With SCAN, we obtain for TaRh2Cu in Pmmm, #47 a near-Fermi-level density of states (DOS, window half-width ≈ 0.2 eV) of 0.357 states/eV per atom and a mean Fermi speed of 3.264 10⁵ m/s.
Calculations on Ru2Ir3Ag in P4/mmm, #123 with GGA-PBEsol yield a bulk modulus of 292 GPa.
With HISS+SOC, we obtain for ZnCuTeF in P4/nmm, #129 a calculated band gap of 0.00 eV.
With PET-OMat-S (machine-learned potential), we obtain for Zr3Cu2NiGa3 in P-62m, #189 an E_f of -0.50 eV atom⁻¹.
Calculations on Sc2TiMnAu8 in I4/mmm with PET-OMat-S (machine-learned potential) yield a bulk modulus of 126 GPa.
With GGA-PBEsol, we obtain for Ti3S in Cmcm, #63 a volume per atom of 14.6 A^3/atom.
With GAM, we obtain for HfTi2Ga in Pmmm, #47 (remark: without LO-TO splitting) a highest optical phonon frequency at Γ of 254 cm^-1.
With GGA-PBEsol, we obtain for RbIrTe2 in P6_3/mmc, #194 a volume per atom of 28.7 A^3/atom.